The Ti_Zr-N_O associate in monoclinic zirconia (P21/c, no. 14) (charge 0, spin 1/2, on the O site with 3 Zr at a mean 2.09 Å, about C1 symmetry, nucleus: Ti with 6 O at 1.86 to 2.35 Å and 1 N at 1.96 Å, part of the defect, 1.96 Å from the atom with the most spin) was studied in HSE06 (remark: transition-metal guests' couplings missed their lab check; this charge is never the stable one; much of the isotropic part may be the PAW potential's error; the orbital term is left out, and may be large), where its principal ⁴⁷Ti hyperfine value (smallest in size) equals 3.47 MHz, its principal ⁴⁷Ti hyperfine value (middle in size) equals 4.32 MHz, its principal ⁴⁷Ti hyperfine value (largest in size) equals 4.95 MHz and its core-polarization part of the isotropic ⁴⁷Ti hyperfine coupling equals -2.11 MHz.
Within HSE06, the Ti_Al-Ca_Al associate in 2H-aluminum nitride (charge +1, spin 1/2, about C1 symmetry, nucleus: Ti with 4 N at 1.85 to 1.93 Å, part of the defect, 4.76 Å from the atom with the most spin) (remark: transition-metal guests' couplings missed their lab check) is found to have a principal ⁴⁷Ti hyperfine value (smallest in size) of 0.03 MHz, a principal ⁴⁷Ti hyperfine value (middle in size) of 0.05 MHz, a principal ⁴⁷Ti hyperfine value (largest in size) of -0.07 MHz and a core-polarization part of the isotropic ⁴⁷Ti hyperfine coupling of 0.00 MHz.